At the DFT-r2SCAN level, HfPt (No. 51) shows a formation enthalpy of -1.1 eV/atom. As measured, HfPt (phase not stated) has a formation enthalpy of -226.7 kJ/mol, or -1.175 eV/atom (crystal structure not reported). At the DFT-r2SCAN level, Au5SbS4 (No. 2) shows a formation enthalpy of 0.0 eV/atom. According to DFT (LDA), PdAuSn (R3m) (remark: doubtful: it includes the strain energy of another functional's geometry) has a formation enthalpy of -0.1 eV/atom. At the PET-OMAD-S (machine-learned potential) level, K2InAsI6 (No. 146) shows a formation enthalpy of -0.9 eV/atom. At the optB88-vdW level, ZrPt2Se5Te (Cm) (remark: doubtful: it includes the strain energy of another functional's geometry) shows a formation enthalpy of -0.6 eV/atom. According to PET-OMat-S (machine-learned potential), Y3C (R-3m) has a formation enthalpy of -0.2 eV/atom. At the DFT-PBEsol level, Sc5Co4Sb (No. 123) (spins ferromagnetic) shows a formation enthalpy of -0.4 eV/atom. At the DFT (LDA) level, PuNi2Si2 (I4/mmm) shows a formation enthalpy of -0.7 eV/atom. At the PET-OMAD-S+D3(BJ) (machine-learned potential) level, InAlSe3 (No. 36) shows a formation enthalpy of -0.6 eV/atom. At the DFT-HSE06 level, InB2N2As (Fmm2) (remark: doubtful: it includes the strain energy of another functional's geometry) shows a formation enthalpy of -0.2 eV/atom. At the DFT-PBEsol level, Ag4Sn (No. 12) shows a formation enthalpy of 0.0 eV/atom. At the rev-vdW-DF2 level, HfVTi3S10 (No. 156) shows a formation enthalpy of -1.4 eV/atom.